DFT results

isolated Zn⁰–Sn⁰ atom pair, lowest-lying electronic state obtained
functional: scalar-relativistic r²SCAN
HOMO eigenvalue at an interatomic distance of 0.3 Å: -3.47 eV
HOMO eigenvalue at an interatomic distance of 0.35 Å: -1.60 eV
HOMO eigenvalue at an interatomic distance of 0.4 Å: -4.68 eV
HOMO eigenvalue at an interatomic distance of 0.45 Å: -7.13 eV
HOMO eigenvalue at an interatomic distance of 0.5 Å: -6.93 eV
HOMO eigenvalue at an interatomic distance of 0.6 Å: -6.34 eV

isolated O⁰–Re⁰ atom pair, lowest-lying electronic state obtained
functional: scalar-relativistic r²SCAN
HOMO eigenvalue at an interatomic distance of 1.1 Å: -4.62 eV
HOMO eigenvalue at an interatomic distance of 1.2 Å: -4.87 eV
HOMO eigenvalue at an interatomic distance of 1.3 Å: -5.01 eV
HOMO eigenvalue at an interatomic distance of 1.4 Å: -5.10 eV
HOMO eigenvalue at an interatomic distance of 1.5 Å: -5.21 eV

isolated Ni⁰–Te⁰ atom pair, lowest-lying electronic state obtained
functional: scalar-relativistic r²SCAN
HOMO eigenvalue at an interatomic distance of 0.3 Å: -2.74 eV
HOMO eigenvalue at an interatomic distance of 0.35 Å: -3.35 eV
HOMO eigenvalue at an interatomic distance of 0.4 Å: -3.42 eV
HOMO eigenvalue at an interatomic distance of 0.45 Å: -7.29 eV
HOMO eigenvalue at an interatomic distance of 0.5 Å: -7.17 eV
HOMO eigenvalue at an interatomic distance of 0.6 Å: -6.72 eV

isolated Ga⁰–Ge⁰ atom pair, lowest-lying electronic state obtained
functional: scalar-relativistic r²SCAN
HOMO eigenvalue at an interatomic distance of 1.2 Å: -6.11 eV
HOMO eigenvalue at an interatomic distance of 1.3 Å: -5.85 eV
HOMO eigenvalue at an interatomic distance of 1.4 Å: -5.62 eV
HOMO eigenvalue at an interatomic distance of 1.5 Å: -5.41 eV
HOMO eigenvalue at an interatomic distance of 1.6 Å: -5.21 eV
HOMO eigenvalue at an interatomic distance of 1.8 Å: -4.87 eV

neutral Ru atom interacting with a second neutral Ru atom in vacuum, lowest-lying electronic state obtained
functional: scalar-relativistic r²SCAN
HOMO eigenvalue at an interatomic distance of 1.3 Å: -2.56 eV
HOMO eigenvalue at an interatomic distance of 1.4 Å: -2.91 eV
HOMO eigenvalue at an interatomic distance of 1.5 Å: -3.18 eV
HOMO eigenvalue at an interatomic distance of 1.6 Å: -3.41 eV
HOMO eigenvalue at an interatomic distance of 1.8 Å: -3.76 eV
HOMO eigenvalue at an interatomic distance of 2 Å: -4.63 eV

isolated Ca⁰–Re⁰ atom pair, lowest-lying electronic state obtained
functional: scalar-relativistic r²SCAN
HOMO eigenvalue at an interatomic distance of 1.3 Å: -4.34 eV
HOMO eigenvalue at an interatomic distance of 1.4 Å: -3.75 eV
HOMO eigenvalue at an interatomic distance of 1.5 Å: -3.22 eV
HOMO eigenvalue at an interatomic distance of 1.6 Å: -2.88 eV
HOMO eigenvalue at an interatomic distance of 1.8 Å: -3.53 eV
HOMO eigenvalue at an interatomic distance of 2 Å: -3.82 eV

isolated Te⁰–Pt⁰ atom pair, lowest-lying electronic state obtained
functional: scalar-relativistic r²SCAN
HOMO eigenvalue at an interatomic distance of 0.9 Å: -5.99 eV
HOMO eigenvalue at an interatomic distance of 1 Å: -6.31 eV
HOMO eigenvalue at an interatomic distance of 1.1 Å: -5.91 eV
HOMO eigenvalue at an interatomic distance of 1.2 Å: -5.22 eV
HOMO eigenvalue at an interatomic distance of 1.3 Å: -5.19 eV
HOMO eigenvalue at an interatomic distance of 1.4 Å: -5.52 eV

isolated H⁰–Ru⁰ atom pair, lowest-lying electronic state obtained
functional: scalar-relativistic r²SCAN
HOMO eigenvalue at an interatomic distance of 1.2 Å: -4.56 eV
HOMO eigenvalue at an interatomic distance of 1.3 Å: -4.54 eV

isolated B⁰–W⁰ atom pair, lowest-lying electronic state obtained
functional: scalar-relativistic r²SCAN
HOMO eigenvalue at an interatomic distance of 0.15 Å: -5.41 eV
HOMO eigenvalue at an interatomic distance of 0.2 Å: -4.95 eV
HOMO eigenvalue at an interatomic distance of 0.25 Å: -6.19 eV
HOMO eigenvalue at an interatomic distance of 0.3 Å: -6.23 eV
HOMO eigenvalue at an interatomic distance of 0.35 Å: -5.35 eV
HOMO eigenvalue at an interatomic distance of 0.4 Å: -4.50 eV

isolated He⁰–Sr⁰ atom pair, lowest-lying electronic state obtained
functional: scalar-relativistic r²SCAN
HOMO eigenvalue at an interatomic distance of 2.2 Å: -3.27 eV
HOMO eigenvalue at an interatomic distance of 2.4 Å: -3.30 eV
HOMO eigenvalue at an interatomic distance of 2.6 Å: -3.34 eV
HOMO eigenvalue at an interatomic distance of 2.8 Å: -3.38 eV
HOMO eigenvalue at an interatomic distance of 3 Å: -3.42 eV
HOMO eigenvalue at an interatomic distance of 3.25 Å: -3.46 eV

isolated Mn⁰–Te⁰ atom pair, lowest-lying electronic state obtained
functional: scalar-relativistic r²SCAN
HOMO eigenvalue at an interatomic distance of 0.3 Å: -6.00 eV
HOMO eigenvalue at an interatomic distance of 0.35 Å: -4.11 eV
HOMO eigenvalue at an interatomic distance of 0.4 Å: -5.32 eV
HOMO eigenvalue at an interatomic distance of 0.45 Å: -5.97 eV
HOMO eigenvalue at an interatomic distance of 0.5 Å: -5.50 eV
HOMO eigenvalue at an interatomic distance of 0.6 Å: -4.75 eV

an isolated pair of neutral Ne and Br atoms, lowest electronic state found
functional: scalar-relativistic r²SCAN
HOMO eigenvalue at an interatomic distance of 0.15 Å: -4.53 eV
HOMO eigenvalue at an interatomic distance of 0.2 Å: -4.45 eV
HOMO eigenvalue at an interatomic distance of 0.25 Å: -3.68 eV
HOMO eigenvalue at an interatomic distance of 0.3 Å: -3.57 eV
HOMO eigenvalue at an interatomic distance of 0.35 Å: -3.56 eV
HOMO eigenvalue at an interatomic distance of 0.4 Å: -3.84 eV

isolated N⁰–Rh⁰ atom pair, lowest-lying electronic state obtained
functional: scalar-relativistic r²SCAN
HOMO eigenvalue at an interatomic distance of 0.45 Å: -4.28 eV
HOMO eigenvalue at an interatomic distance of 0.5 Å: -3.90 eV
HOMO eigenvalue at an interatomic distance of 0.6 Å: -3.28 eV
HOMO eigenvalue at an interatomic distance of 0.7 Å: -3.72 eV
HOMO eigenvalue at an interatomic distance of 0.8 Å: -3.82 eV
HOMO eigenvalue at an interatomic distance of 0.9 Å: -3.98 eV

neutral K atom interacting with a second neutral K atom in vacuum, lowest-lying electronic state obtained
functional: scalar-relativistic r²SCAN
HOMO eigenvalue at an interatomic distance of 1.1 Å: -2.70 eV
HOMO eigenvalue at an interatomic distance of 1.2 Å: -3.22 eV
HOMO eigenvalue at an interatomic distance of 1.3 Å: -3.15 eV
HOMO eigenvalue at an interatomic distance of 1.4 Å: -2.99 eV
HOMO eigenvalue at an interatomic distance of 1.5 Å: -2.92 eV
HOMO eigenvalue at an interatomic distance of 1.6 Å: -2.89 eV

isolated Sr⁰–Tc⁰ atom pair, lowest-lying electronic state obtained
functional: scalar-relativistic r²SCAN
HOMO eigenvalue at an interatomic distance of 1.3 Å: -4.68 eV
HOMO eigenvalue at an interatomic distance of 1.4 Å: -4.29 eV
HOMO eigenvalue at an interatomic distance of 1.5 Å: -3.60 eV
HOMO eigenvalue at an interatomic distance of 1.6 Å: -3.10 eV
HOMO eigenvalue at an interatomic distance of 1.8 Å: -2.50 eV
HOMO eigenvalue at an interatomic distance of 2 Å: -3.42 eV

an isolated pair of neutral B and Pt atoms, lowest electronic state found
functional: scalar-relativistic r²SCAN
HOMO eigenvalue at an interatomic distance of 1.1 Å: -4.78 eV
HOMO eigenvalue at an interatomic distance of 1.2 Å: -5.01 eV
HOMO eigenvalue at an interatomic distance of 1.3 Å: -5.23 eV
HOMO eigenvalue at an interatomic distance of 1.4 Å: -5.42 eV
HOMO eigenvalue at an interatomic distance of 1.5 Å: -5.57 eV